First-principles data

| crystal | functional | result |
|---|---|---|
| gaseous LaCp2Et | PBE0-D3(BJ) | shortest La-C bond in the coordination sphere of the central atom 2.484 angstrom; longest La-C bond length, centre to ligand 2.819 angstrom; intrinsic atomic orbital charge on the central La 1.14 e; Bader partial charge on the La centre 1.86 e |
| gaseous LaCp3(CO) | PBE0-D3(BJ) | shortest La-C bond in the coordination sphere of the central atom 2.726 angstrom; longest La-C bond length, centre to ligand 2.846 angstrom; intrinsic atomic orbital charge on the central La 0.98 e; Bader partial charge on the La centre 1.86 e |
| gaseous LaCp2(vinyl) | PBE0-D3(BJ) | shortest La-C bond in the coordination sphere of the central atom 2.441 angstrom; longest La-C bond length, centre to ligand 2.813 angstrom; intrinsic atomic orbital charge on the central La 1.09 e; Bader partial charge on the La centre 1.86 e |
| gaseous LaCp2(NHtBu) | PBE0-D3(BJ) | shortest La-C bond in the coordination sphere of the central atom 2.798 angstrom; longest La-C bond length, centre to ligand 2.832 angstrom; La-N bond distance, center to ligand 2.271 angstrom; intrinsic atomic orbital charge on the central La 1.15 e; Bader partial charge on the La centre 1.94 e |